First-principles data

| Compound | System | Theory | Remark | Highest harmonic vibrational frequency [1/cm] |
|---|---|---|---|---|
| aqueous [Ru(C5H7O2)(OH)(H2O)3] | octahedral, singlet, ligand bound by 2 carbonyl O; ligand, in any protonation state: acetylacetonate | B3LYP-D4/C-PCM with no outer waters | - | 3808 |
| [Cu(HO2)(H2O)5]²⁺ complex in water | octahedral, triplet, ligand bound by 1 OH, protonated at coordinated O; ligand, in any protonation state: peroxide | B3LYP-D4/C-PCM with no outer waters | a ligand is largely a radical, so the oxidation state is only formal | 3833 |
| aqueous [Cu(C6H4O2)2]³⁻ | roughly seesaw, singlet, ligand bound by 4 phenolic O; ligand, in any protonation state: catecholate | B3LYP-D4/C-PCM with no outer waters | - | 3171 |
| [Hg(C6H5N3)(H2O)5]²⁺ complex in water | distorted octahedral, singlet, ligand bound by 1 ring N, protonated at ring N; ligand, in any protonation state: benzotriazole | B3LYP-D4/C-PCM with no outer waters | - | 3831 |
| aqueous [Cr(H3SiO4)2(H2O)4]⁺ | octahedral, quartet, ligand bound by 2 O, protonated at O ×6; ligand, in any protonation state: silicate | B3LYP-D4/C-PCM with no outer waters | - | 3819 |
| [Sr(NO3)(OH)(H2O)6] species in an aqueous medium | distorted dodecahedral, singlet, ligand bound by 1 O; ligand, in any protonation state: nitrate | B3LYP-D4/C-PCM with no outer waters | - | 3843 |
| aqueous species Sr(C10H12N2O8)(H2O)3²⁻ | tricapped trigonal prismatic, singlet, ligand bound by 2 amine N and 4 carboxyl O; ligand, in any protonation state: ethylenediaminetetraacetate | B3LYP-D4/C-PCM with no outer waters | - | 3851 |
| [Zr(C3H3O4)(OH)(H2O)4]²⁺ complex in water | pentagonal bipyramidal, singlet, ligand bound by 2 carboxyl O, protonated at carboxyl O; ligand, in any protonation state: malonate | B3LYP-D4/C-PCM with no outer waters | - | 3864 |
| aqueous [Sc(NH2O)(H2O)5]²⁺ | distorted pentagonal bipyramidal, singlet, ligand bound by 1 O on N and 1 amine N; ligand, in any protonation state: hydroxylamine | B3LYP-D4/C-PCM with no outer waters | - | 3842 |
| aqueous-phase [GaI2(H2O)4]+ | octahedral, singlet | B3LYP-D4/C-PCM with no outer waters | - | 3782 |
| [Pt(C2H3O2)(OH)3(H2O)2] species in an aqueous medium | octahedral, singlet, ligand bound by 1 carboxyl O; ligand, in any protonation state: acetate | B3LYP-D4/C-PCM with no outer waters | - | 3759 |
| [Hf(C6H6NO6)(OH)(H2O)3] species in an aqueous medium | dodecahedral, singlet, ligand bound by 1 amine N and 3 carboxyl O; ligand, in any protonation state: nitrilotriacetate | B3LYP-D4/C-PCM with no outer waters | - | 3838 |